1. NbAg2AsO6 (space group P-1, #2): SevenNet-l3i5 (machine-learned potential) lowest optical phonon at the zone centre (negative if imaginary) 33.68 cm⁻¹
2. CsPbIrH6 (space group P3m1): PBEsol lowest optical phonon at the zone centre (negative if imaginary) 49.62 cm⁻¹, mean electronic relative permittivity 5.340, long-wavelength refractive index (mean over directions) 2.311, birefringence (extraordinary less ordinary index) -0.499
3. CdCuNaS2 (space group P3m1, #156): PBEsol lowest optical phonon at the zone centre (negative if imaginary) 44.45 cm⁻¹
4. Si4GeSn3 (space group Pmm2, #25), at 0.5 GPa: r2SCAN lowest optical phonon at the zone centre (negative if imaginary) 68.36 cm⁻¹